DFT results

With r2SCAN+rVV10 with HSE06 band edges, we obtain for an Al(100) contact to CaCN₂(011̄2) (remark: this method failed a lab check: a barrier's change between two metals on one substrate) an electron barrier of 1.78 eV and a hole barrier of 3.08 eV.
With r2SCAN+rVV10, we obtain for ZrSiO₄(100) covered by trigonal La₂O₃(0001) a work of separation of 1.91 J/m², a shortest distance across of 2.00 Å and an interface dipole of -1.51 eV.
With r2SCAN+rVV10, we obtain for R-3c NaNO3(10-14) on R-3c CaCO3(10-14) a work of separation of 0.836 J/m², a shortest distance across of 2.30 Å and an interface dipole of -0.272 eV.
Calculations on Na₂PtO₂(001) covered by HoAs(100) with r2SCAN+rVV10 yield a shortest distance across of 2.34 Å and an interface dipole of 2.04 eV.
Calculations on NbGe₂ (I4/mmm, no. 139) with r2SCAN+rVV10 with HSE06's edges yield a Schottky barrier for electrons against GaN(10−10) by r2SCAN+rVV10 with HSE06's edges of 1.09 eV and a Schottky barrier for holes against GaN(10−10) by r2SCAN+rVV10 with HSE06's edges of 2.16 eV.
Calculations on hexagonal Si₃N₄(0001) covered by GaP(111)B with r2SCAN+rVV10 yield a work of separation of 2.46 J/m², a shortest distance across of 2.05 Å and an interface dipole of -0.623 eV.
With r2SCAN with HSE06 band edges, we obtain for Tl deposited on InP(110) (remark: this method failed a lab check: a barrier's change between two contacts on one III–V crystal; this method failed a lab check: a barrier's change between two nitrides or other such compounds on Si or Ge) an electron barrier of 0.373 eV and a hole barrier of 0.964 eV.
Calculations on rhombohedral Al₂O₃(0001) covered by CsO(010), coincidence cell 2 with r2SCAN+rVV10 yield a work of separation of 1.53 J/m², a shortest distance across of 1.80 Å and an interface dipole of -1.60 eV.
With r2SCAN+rVV10 with HSE06 band edges, we obtain for Pnma PtSi(011) on Fdd2 Au2O3(010) (remark: this method failed a lab check: a barrier's change between two metals on one substrate) an electron barrier of 1.23 eV and a hole barrier of 1.27 eV.
With DFT (r2SCAN), we obtain for Zr deposited on GaSb(001) an interface energy of -0.777 J/m².
Calculations on an Au(111) contact to YPO₄(110) with r2SCAN+rVV10 with HSE06 band edges (remark: this method failed a lab check: a barrier's change between two metals on one substrate) yield an electron barrier of 3.86 eV and a hole barrier of 4.01 eV.
With r2SCAN+rVV10, we obtain for PtCoO₂(0001) covered by Ti(0001), coincidence cell 3 a work of separation of 8.67 J/m², a shortest distance across of 2.64 Å and a contact potential of -0.376 eV.
Calculations on ZnO(112̄0) covered by Ar(110) with r2SCAN+rVV10 yield a work of separation of 0.153 J/m², a shortest distance across of 2.89 Å and an interface dipole of -0.681 eV.
Calculations on β-AlIn0.25Ga0.75O3/β-Al0.5In0.25Ga1.25O3 on β-Ga2O3(010) with a dielectric-dependent hybrid + SOC yield an electron barrier from the first layer into the second of -0.397 eV, a computed first layer's gap of 5.73 eV and a computed second layer's gap of 5.17 eV.
With r2SCAN+rVV10 with HSE06 band edges, we obtain for CuPd(110)/M′-fergusonite-type YTaO₄(010) an electron barrier of 1.52 eV.
With DFT (r2SCAN), we obtain for NbWNi₆ (P4/mmm, no. 123) a net moment of 0.0 μB/atom.
With r2SCAN+rVV10, we obtain for Nb₄N₅(001) covered by Na(100) a work of separation of 0.928 J/m², a shortest distance across of 2.27 Å and a contact potential of -0.390 eV.
With r2SCAN+rVV10 with HSE06 band edges, we obtain for ML PdSe₂ in contact with ZrSiS (remark: this method failed a lab check: a barrier's change between two contacts, against spectra) an electron barrier of 1.10 eV and a hole barrier of 1.15 eV.
Calculations on a CaMnO₃(001)/BiAlO₃(112̄0) junction with r2SCAN+rVV10 with HSE06 band edges yield a valence offset (film less substrate) of -0.488 eV and a conduction offset (film less substrate) of -2.26 eV.
Calculations on a La₂Zr₂O₇(110)/LiI(100) junction, coincidence cell 2 with r2SCAN+rVV10 with HSE06 band edges yield a valence offset (film less substrate) of -1.04 eV and a conduction offset (film less substrate) of -0.460 eV.
With DFT (r2SCAN), we obtain for CaNi2P2 (I4/mmm) a computed band gap of 0.0 eV.
Calculations on I4/mmm Hf3Te2(001) on P-3m1 Ag2F(10-10) with r2SCAN+rVV10 yield a work of separation of 0.652 J/m², a shortest distance across of 2.79 Å and a contact potential of -0.887 eV.
With r2SCAN+rVV10, we obtain for CdP₂(110) covered by PdHg(101) (remark: this method failed a lab check: work of separation) a work of separation of 1.21 J/m².
With r2SCAN+rVV10, we obtain for Ru(0001)/rock salt-type NaCl(110) a spacing of 2.67 Å.